{"formula": "Fe2IrO6", "sg": "P-31m", "xc": "r²SCAN+U", "mass density [g/cm3]": 7.29, "decomposition energy ΔE_d (compound minus competing phases) [meV atom⁻¹]": 72, "total density of states (TDOS) at E_F [per eV per atom]": 0.25}
{"formula": "GeNb2Sn2Zr3", "sg": "Ima2", "xc": "r²SCAN", "ΔE_f [eV/atom]": -0.57}
{"formula": "GeO7W2", "sg": "C2", "xc": "r²SCAN+U+rVV10", "largest local moment [μB]": 0.84, "saturation magnetization [T]": 0.00, "ferromagnetic stabilization energy relative to the lowest competing magnetic order [meV per magnetic atom]": -14}
{"formula": "BaF12V2", "sg": "R-3m", "xc": "G₀W₀@r²SCAN", "lowest direct E_g^QP (G0W0 from r2SCAN) [eV]": 6.77, "lowest direct bandgap relative to the fundamental bandgap (one-shot GW from r2SCAN) [eV]": 0.03}
{"formula": "BaO5Sb2Zn", "sg": "Pbcm", "xc": "r²SCAN", "theoretical band gap [eV]": 2.71}
{"formula": "Mo3N4P", "sg": "Cm", "xc": "r²SCAN+rVV10", "theoretical band gap [eV]": 0.00}
{"formula": "CoFe2MnPt4", "sg": "P4/mmm", "xc": "r²SCAN", "mass density [g/cm3]": 14.95, "decomposition energy ΔE_d (compound minus competing phases) [meV atom⁻¹]": 22, "cohesive energy (E_coh) [eV/atom]": 5.40, "total density of states (TDOS) at E_F [per eV per atom]": 0.45}
{"formula": "CrFeTe5", "sg": "Pnnm", "xc": "r²SCAN+rVV10", "cell volume per atom [A^3/atom]": 26.2}
{"formula": "BCuS2", "sg": "Pmc21", "xc": "r²SCAN", "G [GPa]": 67, "Young's modulus [GPa]": 170}
{"formula": "Pd6Si", "sg": "Cmcm", "xc": "r²SCAN", "mass density [g/cm3]": 10.71, "decomposition energy ΔE_d (compound minus competing phases) [meV atom⁻¹]": 44, "cohesive energy (E_coh) [eV/atom]": 4.49, "total density of states (TDOS) at E_F [per eV per atom]": 0.45}
{"formula": "manganosite (manganese(II) oxide)", "case": "double counting: following, bands: pbesol, kelvin: 600", "xc": "PBEsol+DMFT at 600 K, paramagnetic", "DMFT band gap in the paramagnetic phase [eV]": 3.0, "max. long-lived local moment m_z (DMFT, PM phase) [μB]": 4.84, "largest equal-time local moment along one axis in DMFT [μB]": 4.86, "experimental value": "MnO (manganosite, Fm-3m): band gap 3.6 eV"}
{"formula": "SrTiF6", "sg": "R-3m", "xc": "r²SCAN", "ΔE_f [eV/atom]": -3.93}
{"formula": "BaOZn", "sg": "P4/nmm", "case": "non-spin-polarized", "xc": "r²SCAN", "cell volume per atom [A^3/atom]": 19.3}
{"formula": "Co4Ga8Ir", "sg": "P4/mmm", "xc": "r²SCAN", "ΔE_f [eV/atom]": -0.23}
{"formula": "Co4La15Li4O32Sr", "sg": "C2", "xc": "r²SCAN+U", "net magnetization [μB/atom]": 0.00}
{"formula": "L12 Co3V", "xc": "r²SCAN", "ΔE_f [eV/atom]": -0.04}